{"compound": "β-Ga2O3", "space_group": "C2/m", "system": "In on Ga's site next to Li on Ga's site, charge -1, spin 1/2, on the Ga site with 4 O at a mean 1.84 Å and the Ga site with 6 O at a mean 2.00 Å, about C1 symmetry, nucleus: Ga with 6 O at 1.84 to 2.12 Å, 4.21 Å from the atom with the most spin", "method": "HSE06 hybrid DFT", "remark": "the isotropic part lacks core polarization", "⁶⁹Ga principal hyperfine coupling constant (smallest in magnitude) [MHz]": -6.27, "intermediate-magnitude principal value of the ⁶⁹Ga hyperfine tensor [MHz]": -7.23, "⁶⁹Ga A-tensor eigenvalue of largest magnitude [MHz]": -7.65}
{"compound": "wurtzite GaN", "space_group": "P6_3mc, no. 186", "system": "Sc–Li defect pair (Sc_Ga–Li_Ga), charge -1, spin 1/2, about C1 symmetry, nucleus: Ga with 4 N at 1.93 to 1.95 Å, 1.94 Å from the atom with the most spin, the higher in isotropic coupling's size of 2 such", "method": "HSE06 hybrid DFT", "remark": "the isotropic part lacks core polarization", "⁶⁹Ga principal hyperfine coupling constant (smallest in magnitude) [MHz]": -99.5, "intermediate-magnitude principal value of the ⁶⁹Ga hyperfine tensor [MHz]": -100, "⁶⁹Ga A-tensor eigenvalue of largest magnitude [MHz]": -102}